First-principles data

Q: What does vdW-DF-cx give for GeSc<sub>4</sub>Te<sub>7</sub> in P-3m1?
A: The formation energy is -1.05 eV/atom.

Task: estimate the PBE+D3(BJ) result for β-indium monoselenide (-0.8% (0001) biaxial strain).
Answer: volume 29.2 Å³/atom

Task: estimate the GGA-PBEsol result for an ultrathin sheet of tungsten disulfide (+4% in-plane biaxial strain).
Answer: ionization energy 5.56 eV

Task: estimate the MACE-MPA-0 (machine-learned potential) result for rutile-type nickel fluoride (-0.8% (001) biaxial strain).
Answer: lowest optical phonon at the zone centre (negative if imaginary) -33.09 cm⁻¹

Task: estimate the LDA result for In2TeSe in R3m (remark: doubtful).
Answer: shear modulus (Hill average) 17.23 GPa, Young's modulus (Hill average) 44.08 GPa, elastic constant C11 65.79 GPa, elastic constant C12 23.12 GPa, elastic constant C13 19.91 GPa and elastic constant C33 47.01 GPa

Task: estimate the GGA-PBE result for B2 MgSc in Pm-3m.
Answer: elastic constant C44 57.79 GPa and Poisson's ratio (Hill average) 0.249

Q: What does r²SCAN give for cupric oxide in P4/nmm?
A: The density of states within about 0.2 eV of the Fermi level is 0.467 states/eV per atom and the mean Fermi velocity is 5.036 10⁵ m/s.

Q: What does PET-OMAD-S (machine-learned potential) give for GeSiO4 in Cmmm (+0.8% uniaxial strain along [100])?
A: The energy relative to the unstrained cell is 0.839 meV/atom and the uniaxial stress, positive in tension is 3.818 GPa.